Computed values

| compound | symmetry | system | functional | remark | result |
|---|---|---|---|---|---|
| InLaO | No. 129 | - | r2SCAN | - | unscreened plasma energy averaged over polarisation directions 4.377 eV; free-carrier plasma energy in the ab plane 5.287 eV; intraband plasma frequency ω_p (E ∥ c) 1.249 eV; orientation-averaged ρλ product 18.08 10⁻¹⁶ Ω m²; basal-plane ρλ 12.74 10⁻¹⁶ Ω m²; c-axis resistivity scaling figure of merit (ρ_0λ) 111.4 10⁻¹⁶ Ω m² |
| CaAlLaAg | P4mm | on the lattice of CaMgLaAg | r2SCAN | - | unscreened plasma energy averaged over polarisation directions 2.497 eV; free-carrier plasma energy in the ab plane 2.905 eV; intraband plasma frequency ω_p (E ∥ c) 1.355 eV; orientation-averaged ρλ product 30.77 10⁻¹⁶ Ω m²; basal-plane ρλ 22.74 10⁻¹⁶ Ω m²; c-axis resistivity scaling figure of merit (ρ_0λ) 104.7 10⁻¹⁶ Ω m² |
| Ru₂VZr | No. 123 | - | PBEsol | doubtful | unscreened plasma energy averaged over polarisation directions 4.391 eV; free-carrier plasma energy in the ab plane 4.370 eV; intraband plasma frequency ω_p (E ∥ c) 4.433 eV |
| AsBa₄ | No. 221 | - | PBEsol | - | unscreened plasma energy averaged over polarisation directions 2.172 eV; orientation-averaged ρλ product 28.66 10⁻¹⁶ Ω m²; Poisson's ratio (Hill) 0.272; longitudinal sound speed in the polycrystalline material 2.744 km s⁻¹; transverse sound velocity v_t of the polycrystalline aggregate 1.535 km s⁻¹; elastic Debye temperature θ_D 135.2 K |
| AgCu4In | F-43m | - | PBEsol | - | unscreened plasma energy averaged over polarisation directions 6.945 eV; orientation-averaged ρλ product 9.201 10⁻¹⁶ Ω m²; Poisson's ratio (Hill) 0.349; longitudinal sound speed in the polycrystalline material 4.444 km s⁻¹; transverse sound velocity v_t of the polycrystalline aggregate 2.141 km s⁻¹; elastic Debye temperature θ_D 298.4 K |
| Ca₃KSr₂ | No. 123 | - | PBEsol | doubtful | unscreened plasma energy averaged over polarisation directions 2.519 eV; free-carrier plasma energy in the ab plane 2.682 eV; basal-plane ρλ 26.38 10⁻¹⁶ Ω m² |
| Sr4IrAu | P4/mmm | - | r2SCAN | doubtful | unscreened plasma energy averaged over polarisation directions 1.574 eV; free-carrier plasma energy in the ab plane 1.605 eV; intraband plasma frequency ω_p (E ∥ c) 1.509 eV; orientation-averaged ρλ product 93.56 10⁻¹⁶ Ω m²; basal-plane ρλ 91.74 10⁻¹⁶ Ω m²; c-axis resistivity scaling figure of merit (ρ_0λ) 97.43 10⁻¹⁶ Ω m² |
| CuRhTaZn | No. 119 | - | r2SCAN | doubtful | unscreened plasma energy averaged over polarisation directions 3.036 eV; free-carrier plasma energy in the ab plane 3.102 eV; orientation-averaged ρλ product 12.48 10⁻¹⁶ Ω m²; basal-plane ρλ 11.41 10⁻¹⁶ Ω m² |
| Be₂Zn | No. 227 | - | PBEsol | - | unscreened plasma energy averaged over polarisation directions 4.811 eV; orientation-averaged ρλ product 19.00 10⁻¹⁶ Ω m²; Poisson's ratio (Hill) 0.215; longitudinal sound speed in the polycrystalline material 6.934 km s⁻¹; transverse sound velocity v_t of the polycrystalline aggregate 4.177 km s⁻¹; elastic Debye temperature θ_D 644.8 K |
| Cd₃Sn | No. 123 | same cell size and shape as In₃Sn | r2SCAN | - | unscreened plasma energy averaged over polarisation directions 8.813 eV; free-carrier plasma energy in the ab plane 8.807 eV; intraband plasma frequency ω_p (E ∥ c) 8.825 eV; orientation-averaged ρλ product 8.522 10⁻¹⁶ Ω m²; basal-plane ρλ 8.521 10⁻¹⁶ Ω m²; c-axis resistivity scaling figure of merit (ρ_0λ) 8.524 10⁻¹⁶ Ω m² |
| Ag₂AsNi₂P | No. 99 | - | PBEsol | - | unscreened plasma energy averaged over polarisation directions 5.334 eV; free-carrier plasma energy in the ab plane 5.668 eV; intraband plasma frequency ω_p (E ∥ c) 4.593 eV; orientation-averaged ρλ product 8.684 10⁻¹⁶ Ω m²; basal-plane ρλ 7.814 10⁻¹⁶ Ω m²; c-axis resistivity scaling figure of merit (ρ_0λ) 11.17 10⁻¹⁶ Ω m² |
| Mo₂Nb | No. 123 | - | r2SCAN | - | unscreened plasma energy averaged over polarisation directions 7.547 eV; free-carrier plasma energy in the ab plane 7.737 eV; intraband plasma frequency ω_p (E ∥ c) 7.152 eV; orientation-averaged ρλ product 7.574 10⁻¹⁶ Ω m²; basal-plane ρλ 7.278 10⁻¹⁶ Ω m²; c-axis resistivity scaling figure of merit (ρ_0λ) 8.245 10⁻¹⁶ Ω m² |